Relaxed structures from a DFT study of one impact of a neutral 50 eV Ar atom on bare Cu(111); on a line that passes 0.44 Å from Cu at the top and 1.77 Å from Cu at the top

They can include metastable forms, forms that only their symmetry keeps from distorting, and reference structures, such as a clean host or a free molecule. Many lattices were held, and may come from another functional. Learned potentials proposed many of the starting structures, and made any amorphous part.

A slab after an impact (155 Cu atoms), relaxed in r2SCAN with the first 31 atoms held:
155
Lattice="13.0813 5.035 0 -10.9011 8.8113 0 0 0 22.2" pbc="T T F"
Cu 0.727 1.259 2
Cu -1.453 2.518 2
Cu 2.907 2.518 2
Cu -3.634 3.776 2
Cu 0.727 3.776 2
Cu 5.087 3.776 2
Cu 9.448 3.776 2
Cu -5.814 5.035 2
Cu -1.454 5.035 2
Cu 2.907 5.035 2
Cu 7.267 5.035 2
Cu 11.628 5.035 2
Cu -3.634 6.294 2
Cu 0.727 6.294 2
Cu 5.087 6.294 2
Cu 9.448 6.294 2
Cu -5.814 7.552 2
Cu -1.454 7.552 2
Cu 2.907 7.552 2
Cu 7.267 7.553 2
Cu -7.994 8.811 2
Cu -3.634 8.811 2
Cu 0.727 8.811 2
Cu 5.087 8.811 2
Cu -5.814 10.07 2
Cu -1.453 10.07 2
Cu 2.907 10.07 2
Cu -3.634 11.329 2
Cu 0.727 11.329 2
Cu 5.087 11.329 2
Cu 2.907 12.587 2
Cu -0.74 1.265 4.09
Cu -2.916 2.512 4.089
Cu 1.448 2.512 4.085
Cu 5.82 2.517 4.082
Cu -0.726 3.781 4.081
Cu 3.633 3.769 4.076
Cu 7.992 3.779 4.084
Cu -2.905 5.026 4.085
Cu 1.456 5.034 4.079
Cu 5.806 5.03 4.078
Cu 10.175 5.035 4.098
Cu -5.083 6.294 4.08
Cu -0.738 6.296 4.08
Cu 3.632 6.298 4.078
Cu 7.992 6.289 4.083
Cu -7.268 7.544 4.08
Cu 1.448 7.544 4.078
Cu 5.819 7.549 4.081
Cu -2.911 7.55 4.081
Cu -9.459 8.808 4.079
Cu -5.094 8.811 4.081
Cu -0.727 8.815 4.082
Cu 3.63 8.81 4.076
Cu 7.99 8.812 4.082
Cu -7.27 10.064 4.08
Cu -2.908 10.064 4.082
Cu 1.449 10.067 4.078
Cu 5.811 10.063 4.08
Cu -0.736 11.328 4.087
Cu 3.628 11.329 4.079
Cu 1.447 12.583 4.083
Cu 4.354 5.03 6.15
Cu 2.17 1.246 6.153
Cu -0.015 2.517 6.169
Cu 4.348 2.509 6.153
Cu -2.189 3.773 6.162
Cu 2.173 3.775 6.158
Cu 6.534 3.767 6.156
Cu -4.367 5.026 6.155
Cu -0.007 5.029 6.155
Cu 8.709 5.028 6.177
Cu 13.07 5.032 6.16
Cu -6.546 6.289 6.16
Cu -2.185 6.295 6.152
Cu 2.163 6.293 6.16
Cu 6.532 6.291 6.155
Cu 10.894 6.291 6.204
Cu -8.733 7.537 6.151
Cu -4.363 7.543 6.161
Cu -0.012 7.548 6.155
Cu 4.351 7.544 6.153
Cu 8.723 7.542 6.166
Cu -6.547 8.801 6.159
Cu -2.196 8.809 6.157
Cu 2.173 8.813 6.153
Cu 6.54 8.808 6.157
Cu -4.365 10.06 6.16
Cu -0.007 10.06 6.161
Cu 4.359 10.062 6.152
Cu -2.178 11.331 6.163
Cu 2.163 11.323 6.156
Cu -0.01 12.593 6.18
Cu 0.707 1.24 8.234
Cu 2.881 2.503 8.228
Cu -3.644 3.76 8.239
Cu 0.696 3.778 8.249
Cu 5.066 3.761 8.224
Cu -5.81 5.024 8.249
Cu -1.475 5.025 8.234
Cu 2.893 5.023 8.23
Cu 7.262 5.025 8.239
Cu -3.648 6.284 8.238
Cu 0.701 6.289 8.245
Cu 5.069 6.283 8.227
Cu -1.468 7.537 8.233
Cu 2.895 7.547 8.229
Cu 7.25 7.536 8.23
Cu -8.008 8.803 8.229
Cu 0.703 8.804 8.24
Cu 5.08 8.811 8.229
Cu -5.82 10.051 8.233
Cu -1.471 10.06 8.237
Cu 2.895 10.053 8.228
Cu -3.651 11.319 8.23
Cu 0.716 11.329 8.242
Cu 5.073 11.319 8.229
Cu 2.893 12.579 8.229
Cu -1.465 2.512 8.282
Cu 9.443 3.778 8.29
Cu 11.592 5.025 8.303
Cu 9.44 6.262 8.295
Cu -5.822 7.53 8.259
Cu -3.64 8.791 8.258
Cu -0.73 1.26 10.308
Cu -2.937 2.499 10.309
Cu 1.438 2.51 10.312
Cu 5.789 2.503 10.307
Cu 3.613 3.762 10.304
Cu 7.96 3.754 10.295
Cu -2.954 4.99 10.314
Cu 1.434 5.021 10.309
Cu 5.789 5.021 10.303
Cu -0.738 6.288 10.327
Cu 3.613 6.282 10.305
Cu 7.945 6.281 10.297
Cu -7.277 7.541 10.31
Cu -2.939 7.542 10.346
Cu 1.443 7.54 10.311
Cu 5.778 7.538 10.307
Cu -9.467 8.798 10.308
Cu -5.108 8.807 10.343
Cu -0.751 8.797 10.323
Cu 3.609 8.806 10.31
Cu 7.96 8.783 10.311
Cu -7.287 10.052 10.305
Cu -2.923 10.06 10.313
Cu 1.436 10.057 10.311
Cu 5.793 10.056 10.312
Cu -0.744 11.307 10.294
Cu 3.626 11.325 10.307
Cu 1.452 12.559 10.297
Cu -0.755 3.78 10.391
Cu -5.106 6.277 10.387
Cu -2.216 6.219 12.182
